Calculated properties

Formula	Symmetry	System	Functional	Remark	Enthalpy of formation [eV atom⁻¹]	experimental value
monoclinic Pt3PdSi4	Pm, monoclinic	-	LDA	-	-0.7	-
Mn2Ni2Ta2O9	P-3c1	-	PBE+U	-	-2.4	-
hexagonal Ga2Se3	P6122, hexagonal	-	PBE	doubtful: it includes the strain energy of another functional's geometry	-0.6	Ga2Se3 (phase not stated): formation enthalpy = -405.85 kJ/mol (298 K)
rhombohedral Y2ScAlN4	R3m, rhombohedral	-	PBE	doubtful: it includes the strain energy of another functional's geometry	-1.5	-
NbTi3Si3Ge	Pm	-	PBEsol	-	-0.5	-
PbSnI4	-	sheet	MACE-MPA-0 (machine-learned potential)	-	-0.8	-
In2PSb	P3m1	P3m1 order with 12% unlike pairs	PET-OMat-S (machine-learned potential)	-	-0.1	-
rhombohedral Mg2ZrSnS6	R3, rhombohedral	-	PBE	-	-1.1	-
monoclinic GaAl2N3	Cm, monoclinic	-	PET-MAD-S 1.6 (machine-learned potential)	-	-1.3	-
monoclinic Li3AlGa2S3Se3	Cm, monoclinic	-	rVV10	-	-0.9	-
monoclinic In5Sb4Bi	Cm, monoclinic	-	r²SCAN+rVV10	doubtful: it includes the strain energy of another functional's geometry	-0.2	-
monoclinic Ga3AlPAs3	Pm, monoclinic	-	SCAN	doubtful: it includes the strain energy of another functional's geometry	-0.5	-
tetragonal Pb2TiHfO6	P4/mmm, tetragonal	-	SevenNet-l3i5+D3(BJ) (machine-learned potential)	-	-2.5	-
monoclinic Cs2PbSe3	C2/m, monoclinic	-	r2SCAN	-	-1.0	-
tetragonal NiPt6Si	P4/mmm, tetragonal	-	PBEsol	-	-0.2	-
trigonal TiCo6Ge3Si3	P3m1, trigonal	-	MACE-MPA-0 (machine-learned potential)	-	-0.4	-
rhombohedral ScGaO3	R32, rhombohedral	-	PBE	doubtful: it includes the strain energy of another functional's geometry	-2.6	-
trigonal ordered Ge1.5Si0.5C	P3m1, trigonal	-	TPSS	doubtful: it includes the strain energy of another functional's geometry	0.3	-
Cs2Pt3S2Se2	Fmm2	-	r2SCAN	doubtful: it includes the strain energy of another functional's geometry	-0.9	-
tetragonal Nb5As4	I4/m, tetragonal	-	LDA	doubtful: it includes the strain energy of another functional's geometry	-0.6	-
NiBi2SnO6	R3	-	PBEsol	-	-1.2	-
tetragonal Na2PdH2	I4/mmm, tetragonal	-	LDA	doubtful: it includes the strain energy of another functional's geometry	-0.3	-
rhombohedral SrAl2HfO6	R32, rhombohedral	-	RPBE	-	-2.8	-
rhombohedral HgZnSTe	R3m, rhombohedral	-	MS2	doubtful: it includes the strain energy of another functional's geometry	-0.3	-
monoclinic AlNbO4	P21/c, monoclinic	-	LAK	doubtful: it includes the strain energy of another functional's geometry	-2.8	-
AgInMn2O6	C2/c	-	PBE+U	-	-1.6	-
orthorhombic PbH4	Cmcm, orthorhombic	-	PBE	doubtful: it includes the strain energy of another functional's geometry	0.2	-
delafossite PdCoO2	-	-	PBE	doubtful: it includes the strain energy of another functional's geometry	-0.8	-
trigonal Nb3VSe4Te4	P3m1, trigonal	-	PBEsol	doubtful: it includes the strain energy of another functional's geometry	-0.6	-
LaYAl2O6	Pm	-	PBE	-	-3.1	-
BaCaHf2O6	P4/mmm	-	vdW-DF-cx	doubtful: it includes the strain energy of another functional's geometry	-3.6	-
LuSi2TaO8	I-4m2	-	PBEsol	doubtful: it includes the strain energy of another functional's geometry	-3.1	-